Computed values

| Formula | Theory | Remark | Δ‡H at 298 K (doublet PES, referenced to separated reactants) [kJ mol⁻¹] |
|---|---|---|---|
| gas-phase abstraction from SiH₂Cl₂ by CH₃ to form SiH₂Cl and CH₃Cl | PBE0-D3(BJ)//ωB97X-D3(BJ) | the same calculation in ωB97M-V missed its lab check on activation energies | 118.2 |